Compound, Space group, Method, Remark, Highest phonon wavenumber at q = 0 (without LO–TO splitting) [cm-1]
CaMnTi2O6, P42mc, r2SCAN+U, without LO-TO splitting, 791